Simulation summary

r2SCAN+rVV10 gives the removal of one surface atom as SiS(g) on initially bare 4H-SiC(11-20) slab + 3.7 S nm⁻² (1.07 nm² cell) (remark: not checked against measurements; an upper bound) a removal energy of the most easily removed site found, with surface species providing any ligands of 6.25 eV.

r2SCAN molecular dynamics gives the fluorine recoil atom in AlF3 (α-AlF3 structure, bonded to 2 Al, 176-atom cell at 0 K, kicked along [-0.58 -0.37 0.94 1], 82° from pointing at a bonded neighbour, on a line that passes 0.9 Å from the F atom 2.8 Å ahead) a maximum kinetic energy of any atom other than the PKA at a recoil energy of 11.9 eV of 3.5 eV, a maximum kinetic energy of any atom other than the PKA at a recoil energy of 14.3 eV of 4.7 eV, a maximum kinetic energy of any atom other than the PKA at a recoil energy of 17.2 eV of 5.9 eV, a maximum kinetic energy of any atom other than the PKA at a recoil energy of 18.8 eV of 6.6 eV and a maximum kinetic energy of any atom other than the PKA at a recoil energy of 20.6 eV of 7.3 eV.

r2SCAN on HSE06 geometries gives the v(N)–B(N) center in h-BN (space group P6_3/mmc) (at the measured lattice, charge 0, spin 1/2, about Cs symmetry, nucleus: B with 2 N at 1.43 to 1.44 Å and 1 B at 1.58 Å, 1.58 Å from the atom with the most spin) a ¹¹B nuclear quadrupole coupling eQV_zz/h of 4.70 MHz and a ∫(ρ↑ − ρ↓) dV over the atom's Voronoi cell of 0.048 electrons.

HSE06 gives Rh(Ti) in rutile (TiO2) (remark: a charge may not be stable; less sure for a partly filled d or f shell; the host's gap is unsure) a (+1/0) defect level above the top of the valence band of 0.82 eV and a donor ionization energy (+1/0) of 2.60 eV.